With HSE06 ΔSCF on r²SCAN+rVV10 geometries, we obtain for a C atom (bonded to 2 H and O, and to O of the surface) of intact adsorbed HCHO on pristine α-Al2O3(0001) (coverage 0.73 per nm²) a binding energy E_b of the carbon 1s level with respect to the vacuum level of the surface without adsorbates (calibrated to one measured line) of 292.39 eV.
With PBEsol ΔSCF on r²SCAN+rVV10 geometries, we obtain for a C atom (in a molecule with no bond to the surface; bonded to 3 H and C) of intact adsorbed Si(nPr)(OMe)3 on α-cristobalite SiO2(101) slab with single (Q3) silanols at a coverage of 4.9 nm⁻² (coverage 0.61 per nm²) (remark: its lab check passed, but had no case like this) a binding energy E_b of the carbon 1s level with respect to the vacuum level of the surface without adsorbates (calibrated to one measured line) of 291.06 eV.
Calculations on a C atom (in C5H7CuO2; bonded to O and 2 C, and to W of the surface) of the adsorbed product of the step Cu(acac)2 → Cu(acac)* + acac* on pristine W(110) (coverage 0.88 per nm²) with RPBE ΔSCF on r²SCAN+rVV10 geometries (remark: its lab check passed, but had no case like this; the product may have lower forms) yield a C 1s core-level binding energy relative to E_F (calibrated against one experimental peak) of 284.93 eV.
Calculations on a C atom (bonded to 2 H and O, and to Ir of the surface) of intact adsorbed HCHO on Ir(111) with a quarter monolayer of O adsorbed at fcc hollows in a (2×2) pattern (coverage 0.98 per nm²) with RPBE ΔSCF on r²SCAN+rVV10 geometries (remark: at best metastable, as a reacted form is lower) yield a C 1s core-level binding energy relative to E_F (calibrated against one experimental peak) of 284.35 eV.
Calculations on a C atom (bonded to 2 H, O and C; one of 4 alike) of intact adsorbed Si(OEt)4 on bare Ge(100), with buckled dimers (p(2×2)) (coverage 0.78 per nm²) with r²SCAN ΔSCF on r²SCAN+rVV10 geometries (remark: its lab check passed, but had no case like this) yield a binding energy E_b of the carbon 1s level with respect to the vacuum level of the surface without adsorbates (calibrated to one measured line) of 291.78 eV.
With r²SCAN ΔSCF on r²SCAN+rVV10 geometries, we obtain for a C atom (bonded to 2 H, C and Ru) of intact adsorbed RuCpEt(CO)2 on hydroxylated monoclinic HfO2 (-111) facet with 2.3 terminal OH and 2.3 μ-OH groups per nm² (coverage 0.76 per nm²) (remark: its lab check passed, but had no case like this) a binding energy E_b of the carbon 1s level with respect to the vacuum level of the surface without adsorbates (calibrated to one measured line) of 289.17 eV.
Calculations on a C atom (in C2H7O3Ti; bonded to 3 H and O; one of 2 alike) of the adsorbed product of the step O-Ti(OMe)3* + H2O → O-Ti(OH)(OMe)2* + MeOH (earlier: Ti(OMe)4 monomer binds at O-H and loses OMe as MeOH) on TiO2(001) (anatase, hydroxylated, terminal OH at 4.7 nm⁻²) (coverage 0.78 per nm²) with HSE06 ΔSCF on r²SCAN+rVV10 geometries (remark: its lab check passed, but had no case like this; the real surface's full reconstruction is left out; the product may have lower forms) yield a binding energy E_b of the carbon 1s level with respect to the vacuum level of the surface without adsorbates (calibrated to one measured line) of 291.66 eV.
Calculations on a C atom (in C4H9S; bonded to 2 H and 2 C; 2.7 Å above the adsorbate-free surface's top heavy atom) of reacted BuSH (split into C4H9S (on Zr) and H (on O)) on bare monoclinic ZrO2(-111) (coverage 0.75 per nm²) with PBEsol ΔSCF on r²SCAN+rVV10 geometries (remark: its lab check passed, but had no case like this; other products may be lower) yield a binding energy E_b of the carbon 1s level with respect to the vacuum level of the surface without adsorbates (calibrated to one measured line) of 289.74 eV.
With r²SCAN ΔSCF on r²SCAN+rVV10 geometries, we obtain for a C atom (bonded to 3 H and Si; one of 6 alike) of intact adsorbed SiMe3(NHSiMe3) on bare Si0.5Ge0.5(100), with buckled dimers (p(2×2)) (coverage 0.82 per nm²) (remark: its lab check passed, but had no case like this; one random arrangement of the alloy) a binding energy E_b of the carbon 1s level with respect to the vacuum level of the surface without adsorbates (calibrated to one measured line) of 289.74 eV.